| formula | space group | system | theory | result |
|---|---|---|---|---|
| In2Hf2C | R-3m, #166 | - | PET-MAD-S 1.6 (machine-learned potential) | ΔE_f -0.7 eV per atom |
| Sn3Pb3Cd2S8 | Pmm2, #25 | uniaxial strain ε = +1.5% along [100] | SOGGA | strain energy 0.986 meV/atom; longitudinal stress in uniaxial tension (+) or compression (−) 0.965 GPa |
| Cu2MoCl6 | R-3 | - | SOGGA | density of electronic states g(E) within roughly 0.2 eV on either side of the Fermi level 0.473 states/eV per atom; spin polarization near the Fermi level 99.98 %; max. atomic spin moment m_s 1.772 μ_B |
| CrC | Fm-3m, #225 | -2% biaxial strain parallel to (001) | WC | density of electronic states g(E) within roughly 0.2 eV on either side of the Fermi level 1.014 states/eV per atom; mean Fermi speed 3.224 10⁵ m/s |
| CaMgGe | P-62m | +2.4% uniaxial strain along [0001] | PET-OMat-S (machine-learned potential) | volume per atom 24 Å3/atom |
| NbGa4O8 | C2/m, #12 | - | DFT (PBEsol) | ΔE_f -2.1 eV per atom |
| Al3Co2RhHf3 | P-62m, #189 | - | DFT (PBEsol) | K_0 163 GPa |
| In3Hg2Au3Se8 | P-4, #81 | - | DFT (r2SCAN) | ΔE_f -0.3 eV per atom |